| Formula | Space group | Case | Functional | Volume [Å³/atom] |
|---|---|---|---|---|
| Si6C5Ge | Cm, #8 | +1.2% biaxial strain in the (001) plane | PBE | 12.2 |